Calculations on an interstitial hydrogen atom in Bi3SbTe6 in No. 11 with r²SCAN+rVV10, against HSE06's band edges yield an energy separation between the deepest defect level and the nearest band edge of 0.08 eV, a depth of the donor charge transition level from the CBM of 0.08 eV, an acceptor level position above Ev of 0.87 eV and a formation energy of interstitial H⁺ with the Fermi level at the valence band maximum of 0.71 eV.

Calculations on LaMnFeGe2 in I-4m2 with DFT-r2SCAN yield a volume per atom of 18.9 Å³/atom.

Calculations on AgC6O2N2H5S in P21/c with a fit to the RPA's screening (on r²SCAN's bands) yield a screening parameter μ of 1.32 Å⁻¹.

With r²SCAN+rVV10, we obtain for a (100)-oriented surface of CaSnBr4 in No. 12 an electron affinity (semilocal DFT) of 3.69 eV and an IE (semilocal DFT) of 6.47 eV.

With r²SCAN+rVV10, we obtain for Sc2OsAl in No. 123 a density ρ of 7.17 g/cm3, an E_hull (compound itself excluded from the hull) of -12 meV/atom, a cohesive energy (E_coh) of 5.74 eV per atom and a density of states at the Fermi level of 0.33 per eV per atom.

With DFT-r2SCAN, we obtain for NiCuAl in Cmcm a root mean square Fermi velocity of 7.85 10⁵ m/s, a ħω_p,a of 7.19 eV, a ħω_p,b of 4.97 eV and a plasma frequency for light polarized along c of 5.74 eV.

Calculations on Ca3MgS4 in No. 123 with DFT-HSE06 yield a calculated energy gap of 3.37 eV.

Calculations on TiPtAl in P63/mmc with DFT-PBEsol yield a modulus of rigidity (G) of 49 GPa and a Young's modulus E of 135 GPa.